Computed values

amorphous HfO2 with 6.7 OH per nm², C atom (in a molecule with no bond to the surface; bonded to 3 C and Ru; one of 2 alike) of intact adsorbed Ru(EtCp)2, coverage 0.84 per nm²
functional: r2SCAN+rVV10
remark: one small patch, and a learned potential made the glass
shortest bond length C-C: 1.43 Å
longest bond length C-C: 1.49 Å
bond length C-Ru: 2.20 Å
height above the adsorbate-free surface's top heavy atom: 0.5 Å

α-cristobalite SiO2(101) with 4.9 single silanols per nm², gain peak (mostly the O-H stretch of OH bonded to Ru and Si) in the infrared difference spectrum (after less before, reacting groups only, field normal to the surface, 20 cm-1 line width) of the step O-Ru(C5H5)* + H2O → O-Ru(OH)* + CpH (earlier: RuCp2 binds at O-H and loses Cp as CpH), 1.6 nm² cell
functional: r2SCAN+rVV10
remark: not checked against measurements; the product may have lower forms
infrared intensity gained (per cell, as that of one line of the same height): 32 km/mol